Calculated properties

gaseous SiH3(OPh), name: (phenoxy)silane by r²SCAN-D4//ωB97X-D3(BJ) (remark: not checked against measurements; the ion is at best metastable) => adiabatic EA -0.45 eV, negative-ion vertical detachment energy 1.49 eV
O-deficient, Be-doped monoclinic HfO2 (P21/c), 6.25% of cation sites holding Be and 3.12% of O sites empty for charge neutrality, stress-free, Hf30Be2O62 SQS supercell, one configuration by HSE06 hybrid DFT (remark: not checked against measurements) => shortest edge length of the pseudo-cubic unit cell 5.137 angstrom, intermediate-length cell edge in the pseudocubic setting 5.143 angstrom, long-axis lattice parameter of the pseudocubic cell 5.317 angstrom
alpha-Al2O3 (R-3c), Os on Al's site, net spin 3 μB at charge +2 and 2 μB at charge +1 by HISS (remark: this method missed its lab check) => E(2+/+) - E_VBM 2.68 eV, E_CBM - E(2+/+) 6.76 eV
(0001) surface of β-Si3N4 with 6.0 OH and 6.0 NH groups per square nanometre, reaction O-H* + HfCl4 → O-HfCl3* + HCl, at a gas pressure of 10 Pa, in a 1.50 nm² simulation cell by transition-state theory on optB88-vdW//r²SCAN+rVV10 (remark: r2SCAN+rVV10 missed its lab check on sticking probabilities; a lower path may exist; the slab has a lower form) => log10 of the backward rate constant (s⁻¹) at 250 °C 8.3, log10 of the reaction probability at 250 °C -6.2
Si27C18O45H54 supercell representing low-k OSG (SiCOH) with 2 terminal methyls per 3 Si, reaction Si-CH3 + HBr → Si-Br + CH4 of one molecule with one Si-CH3 bond, scission of a representative 1.85 Å bond, with 3 O and 1 C around the attacked silicon and 3 H and 1 Si around the leaving carbon, whose other bonds lie 108°, 112° and 113° from it by r²SCAN on r²SCAN+rVV10 geometries (remark: not checked against measurements; the glass is a bond-switching model) => ΔE(free molecule + empty glass → pre-reaction complex) -0.08 eV
bare TiSi2 (001) substrate (C54 phase), B atom (bonded to 4 H and B) of intact adsorbed B2H6, coverage = 0.64/nm2 by r²SCAN ΔSCF on r²SCAN+rVV10 geometries (remark: not checked against measurements; the thin slab distorts; the surface is metastable, as it has a lower form; at best metastable, as a reacted form is lower; a charge-transfer final state, so the main line may lie higher) => B 1s core-level shift (CLS) referenced to B with 4 H and one B as neighbors in the free B2H6 molecule, with the surface's pre-adsorption work function added -3.51 eV, core-hole screening contribution to the B 1s XPS shift from B coordinated to 4 H and B in B2H6 vapor with the pre-adsorption surface work function added -3.64 eV
gaseous HfCp(NH2), name: amido(cyclopentadienyl)hafnium by CCSD(T)//ωB97X-D3(BJ) (remark: not checked against measurements) => VIE 6.26 eV, AIE 6.02 eV, electron affinity (vertical) 0.35 eV, adiabatic EA 0.42 eV, negative-ion vertical detachment energy 0.43 eV
C2H5SH* on an otherwise adsorbate-free Cu(111) facet, undissociated, 1.14 molecules/nm² by rev-vdW-DF2 (remark: the same calculation in r2SCAN+rVV10 missed its lab check) => adsorbate binding energy E_b (more negative = stronger binding) -0.76 eV
tetragonal (P42/nmc) Hf0.5Zr0.5O2 with Sn on 6.25% of the cation sites, clamped to the polar phase's (111) plane at 0% biaxial strain, in its own lowest orientation, one quasi-random Hf15Zr15Sn2O64 cell by r²SCAN+rVV10 => mass density 8.229 g/cm^3, effective frequency of the polar lattice vibrations 163 cm⁻¹
a-InGaZnO (In:Ga:Zn = 1:3:6), O atom (bonded to 4 Zn; 3.98 Å from the defect) at interstitial H (charge -1; as a hydroxyl; nearest metals Ga at 2.4 Å, Zn at 2.5 Å, Zn at 2.6 Å, Zn at 2.7 Å and Ga at 2.9 Å) by r2SCAN meta-GGA (remark: such values missed their lab check; a learned potential made the glass; metals trap two of the electrons, and in HSE06 such forms are almost never as stable as charge +1; includes a lasting rearrangement of the glass; the sign means little, as η is near 1) => ¹⁷O quadrupolar coupling constant C_Q 1.57 MHz, asymmetry parameter of the nuclear quadrupole interaction 0.99
CH3O adsorbate on the Si termination of HfSi(210) (axis convention b < c < a) by optB88-vdW//rev-vdW-DF2 (remark: the same calculation in rev-vdW-DF2 missed its lab check) => formation energy (gas-phase references: CH4, H2O, H2) -0.50 eV
indium zinc oxide (amorphous, 1 In per 1 Zn), O atom (bonded to 3 In and 1 Zn; 3.34 Å from the defect) at an O vacancy (charge +2; the missing O was bonded to 2 In and 2 Zn; nearest metals Zn at 2.3 Å, In at 2.5 Å, In at 2.7 Å, Zn at 3.1 Å and Zn at 3.2 Å) by r2SCAN meta-GGA (remark: not checked against measurements; a learned potential made the glass; without the cell's charged background, about 0.2 eV higher per unit of positive charge; with the core hole its sign may differ) => O 1s binding energy shift in the initial-state approximation, relative to the O mean in the pristine film 0.20 eV, initial-state chemical shift of the O 1s XPS binding energy from the same atom's defect-free value 0.26 eV
a Se vacancy near the interface of amorphous HfO2 on monolayer WSe2, 1.6 Å into the monolayer WSe2 from interface 1, at a site bonded to 3 W by HISS (remark: one site in one model; shallow levels aren't counted) => equilibrium charge state at E_F = E_VBM of monolayer WSe2 0.00 e, q_stable (E_F = E_CBM of monolayer WSe2) -2 e
zincite (zinc(II) oxide), Mg_{Zn}–V_{Zn} complex, charge +1, spin 3/2, about Cs symmetry, nucleus: O with 3 Zn at 2.00 to 2.01 Å, with the most spin, mean of 2 alike by r²SCAN on HSE06 geometries => eQV_zz/h at the ¹⁷O nucleus -6.93 MHz, N↑ − N↓ in the atom's Voronoi cell 0.580 electrons
polar orthorhombic (Pca21) Hf0.5Zr0.5O2 with Al on 3.12% of the cation sites and Ta on 3.12% of the cation sites, stress-free, one quasi-random Hf15Zr15AlTaO64 cell, uniform polarization reversal with oxygen crossing the cation planes, through Pbcm by r2SCAN meta-GGA (remark: the same calculation in r2SCAN+rVV10 missed its lab check; real films switch at far lower fields) => forward intrinsic coercive field (maximum-slope estimate from the switching path) 15.0 MV/cm, E_c (intrinsic, max. path slope, backward) 15.0 MV/cm
a free-standing (111) film of 5 cation layers cut from polar orthorhombic (Pca21) ZrO2, polar axis c, at -3% biaxial strain, with 1 × (OH⁻ added on the positive face and H⁺ added on the negative face) per 43 Å² cell by r²SCAN+rVV10 (remark: not checked against measurements; sensitive to the arrangement of H; the k-mesh can miss a band edge) => EA (bulk band edge, positive polar face) 2.18 eV, EA (bulk band edge, negative polar face) 2.26 eV